DFT results

At the r2SCAN level, the Σ51 (117)[1-10] symmetric tilt grain boundary in diamond-cubic Si (remark: not checked against measurements; may depend on the cell's size) shows a work of separation of 2.38 J/m².
According to PBE0-D3(BJ)//ωB97X-D3(BJ), the dissociation of gaseous ReO(OH) into ReO and OH (remark: not checked against measurements; a ground state's spin is unsure; lacks the spin-orbit correction) has a bond dissociation energy at 0 K of 5.03 eV.
According to r2SCAN+rVV10, the reaction C6H15OSi* + H* → C6H16OSi at a full inhibitor layer of (tert-butyl)(dimethylamino)dimethylsilane (bound by SiMe2(tBu)(NMe2) + H* → SiC6H15* + C2H7N; 0.7 per nm²) on methylated amorphous SiO2 as a model for SiOCH, with 2.8 Si–CH3 nm⁻² and 1.4 OH nm⁻² (cell footprint 1.45 nm²) (remark: this method missed its lab check on layers' densities and losses; from a constrained structure, not a true saddle; one patch of a glass that a learned potential made; the products lie above the transition state; the saddle may be that of another motion; the slab may have a lower form) has an activation barrier of 5.78 eV.
According to RPBE//rev-vdW-DF2, the reaction Al(C2H5)Cl* → Al(C2H5)* + Cl* on Al-terminated Al3Ti(110) (remark: this method puts whole depositions too far uphill) has a reaction energy (each species adsorbed separately) of 0.17 eV.